DFT results

* TiCuP (P4/nmm): r2SCAN magnetic moment 0.00 μB per atom
* K4OI2 (I4/mmm): r2SCAN+rVV10 magnetic moment 0.00 μB per atom
* YTeBr (Pmmn): r2SCAN+D4 magnetic moment 0.00 μB per atom
* ThPtGe (F-43m): r2SCAN magnetic moment 0.00 μB per atom
* Zr3In4 (P4/mbm): r2SCAN magnetic moment 0.00 μB per atom
* Na2LiPr3Cl12 (P3): r2SCAN+rVV10 (remark: 4f moments left out) magnetic moment 0.00 μB per atom
* SbBO4 (I-4): HSE06 magnetic moment 0.00 μB per atom
* Y3Ru2Te2 (R-3m): r2SCAN (remark: the magnetic order is undecided) magnetic moment 0.17 μB per atom
* CsRe2P2 (I4/mmm): r2SCAN+rVV10 (remark: the magnetic order is undecided) magnetic moment 0.11 μB per atom
* KNaH2 (P6_3/mmc): r2SCAN+rVV10 magnetic moment 0.00 μB per atom
* Y3Ag2Hg3 (P-62m): LDA magnetic moment 0.00 μB per atom
* calcium dihydrogen phosphate (P-1): PBE0 magnetic moment 0.00 μB per atom
* RbCdScTe3 (R-3m): r2SCAN magnetic moment 0.00 μB per atom
* Ba3Hf2O7 (I4/mmm): r2SCAN magnetic moment 0.00 μB per atom
* Cs2HfSe2S (Cmcm): r2SCAN+rVV10 magnetic moment 0.00 μB per atom
* TiNbC2 (R-3m): PBEsol magnetic moment 0.00 μB per atom
* rubidium niobate (R3m): r2SCAN magnetic moment 0.00 μB per atom
* AgPbMgF5 (P-1): r2SCAN magnetic moment 0.00 μB per atom
* HfOsBe2 (Amm2): r2SCAN magnetic moment 0.00 μB per atom
* potassium trichlorostannate (R3c): PBEsol magnetic moment 0.00 μB per atom
* Li2CaCd (Fm-3m): r2SCAN magnetic moment 0.00 μB per atom
* TiAl7B4 (P-3m1): r2SCAN magnetic moment 0.00 μB per atom
* LiMg6Ga (Amm2): r2SCAN magnetic moment 0.00 μB per atom
* NaHg (Fd-3m): r2SCAN magnetic moment 0.00 μB per atom
* Li6Sb (R-3m): r2SCAN magnetic moment 0.00 μB per atom
* TbPdCuP2 (I-4m2): r2SCAN (remark: 4f moments left out) magnetic moment 0.00 μB per atom
* NaLi5Sn4 (R3m): r2SCAN magnetic moment 0.00 μB per atom
* TiNbC (R3m): r2SCAN magnetic moment 0.00 μB per atom
* alpha-sodium hydroxide (Cmcm): PBE0 magnetic moment 0.00 μB per atom
* RhPS (R3): r2SCAN magnetic moment 0.00 μB per atom
* CsAgTe (P4/nmm): r2SCAN+rVV10 magnetic moment 0.00 μB per atom
* LaTaN2Se (P4mm): r2SCAN magnetic moment 0.00 μB per atom